Computed values

r2SCAN meta-GGA predicts that interstitial H atom in the vicinity of the a-HfO2/a-In2O3 interface (z = 3.2 Å into a-In2O3 (z = 0 at interface 1), nearest bonded atoms 1 O at q = +1 and 1 In at q = -1) (remark: one site in one model; a metastable level in HSE06; includes a wider rearrangement of the stack; not converged with the cell's size; the same calculation in HSE06 missed its lab check) has a transition level above valence band of amorphous In2O3 (0/-1) of 0.06 eV.